DFT results

| compound | space group | functional | remark | mixing energy relative to HfSSe and HfSTe in the P21/m structure [meV/atom] |
|---|---|---|---|---|
| Hf4S4TeSe3 | Cm, no. 8 | MACE-MPA-0 (machine-learned potential) | doubtful: it includes the strain energy of another functional's geometry | 1.135 |